Nb₂VAu (space group P4/mmm, No. 123); WC; DOS near EF (about ±0.4 eV): 0.962 states/eV per atom
Ca3Cu2Zn2Sb4 (space group P-3m1), Ga substituting for Zn, 1 in 6; rev-vdW-DF2; DOS near EF (about ±0.4 eV): 0.187 states/eV per atom
MgCd₃STe₃ (space group R3m, No. 160), (112̄0) surface, film 6.7 angstroms in thickness; PBEsol; surface energy per unit area: 0.3 J m-2
Ag₂GaS₃ (space group Cc, No. 9), (010) surface, film 17.9 angstroms in thickness; HISS; work function: 6.8 eV
Sr3PtSn3 (space group P-1), Al substituting for Sn (next to 1 Pt and 1 Sn), 1 in 12; r2SCAN; a-axis length: 4.813 Å; unit-cell parameter b: 6.395 Å; c lattice constant: 15.06 Å; avg. dopant–NN distance (2 neighbors): 2.659 Å; ΔV_atom/V_atom: -0.304 %
Hf₃Zr₅N₈ (space group P1̄, No. 2), Vac_{N} (q = 0) center (site 2 of 4), 32-atom supercell; r2SCAN+SOC; DOS near EF (about ±0.4 eV): 0.313 states/eV per atom
Ag₂GaAlO₄ (space group I4̄, No. 82), Hᵢ (q = 0) center, 32-atom cell, μi = μi(pure element); r2SCAN; ΔEf: 0.6 eV
HfTi₂Si₂ (space group P4/mbm, No. 127), (101) surface, film 10.5 angstroms in thickness; r2SCAN; DOS near EF (about ±0.2 eV): 0.788 states/eV per atom